1. ZrPdSb2, slab cut parallel to the (100) plane, thickness: approx. 8 Å, indexing: ordered cell, substitution: Sn for outermost Sb: DFT (PBEsol) work function Φ 4.26 eV
2. InPt2Ca2 (C2/c), (010) surface, 8.5 Å thick film: DFT (PBEsol) work function Φ 3.39 eV
3. MoPAs (C2/m), (110) surface, 11.8 Å thick film: HSE06 hybrid DFT work function Φ 4.81 eV
4. Ag5Se (P-62m), (10-10) surface, 4.4 Å thick film: r2SCAN meta-GGA work function Φ 4.21 eV
5. TiVAs (P4/nmm), (100) surface, 10.6 Å film: DFT-LDA work function Φ 4.23 eV
6. BSe, neutral boron on the selenium site in a sheet, 36 atoms per supercell: r2SCAN meta-GGA (remark: doubtful) work function Φ 5.78 eV
7. AuMgBa2 (R3m), (11-20) surface, 9.5 Å thick film: r2SCAN meta-GGA work function Φ 2.67 eV
8. Tl2HgGeTe4 (I-42m), (001) surface, 10.5 Å film: HISS+SOC work function Φ 5.29 eV
9. PtCu2 (P-3m1), (11-20) surface, 6.7 Å film: EV93 work function Φ 3.98 eV
10. CoCuO3 (R-3), (11-20) surface, 4.8 Å film: DFT (PBEsol) (remark: doubtful) work function Φ 6.06 eV
11. Ga2Pt2SrBa (P-3m1), (11-20) surface, 8.7 Å thick film: HSE06 hybrid DFT work function Φ 3.14 eV
12. Zn2Sr3Ba (P4mm), (110) surface, 5.5 Å thick film: HSE06 hybrid DFT work function Φ 2.61 eV
13. Pd4As (P-421c), (001) surface, 5.7 Å thick film: r2SCAN meta-GGA work function Φ 4.62 eV
14. PtRu2Ti3 (P4/mmm), (110) surface, 6.6 Å thick film: HSE06 hybrid DFT work function Φ 4.50 eV
15. Au2Pd2Ca7 (Imm2), (010) surface, 22.9 Å thick film: GAM work function Φ 3.09 eV
16. WB, slab cut parallel to the (100) plane, about 10 Å thick, with molybdenum in place of the outermost tungsten: DFT (PBEsol) work function Φ 4.51 eV
17. Sc2PBi (P63/mmc), (11-20) surface, 9.4 Å thick film: r2SCAN+SOC work function Φ 4.02 eV
18. Al3Ir (Cmcm), (001) surface, 12.7 Å thick film: DFT (PBEsol) work function Φ 4.28 eV
19. Al2Mo2Ti (P4/mbm), (100) surface, 13.5 Å thick film: r2SCAN meta-GGA work function Φ 4.21 eV
20. Ga3RhSr (I4mm), (100) surface, 10.8 Å thick film: rev-vdW-DF2 work function Φ 3.79 eV
21. Zn3Hf5 (P4/mmm), (110) surface, 9.0 Å thick film: HSE06 hybrid DFT work function Φ 4.29 eV
22. Mo2VB2 (P4/mbm), (101) surface, 9.6 Å thick film: HSE06 hybrid DFT work function Φ 3.84 eV
23. Ga2ZnY3 (P-3m1), (10-10) surface, 12.9 Å thick film: HSE06 hybrid DFT work function Φ 3.31 eV
24. RhPt2Ga2 (P-3m1), (0001) surface, 10.4 Å film: HSE06 hybrid DFT (remark: doubtful) work function Φ 4.89 eV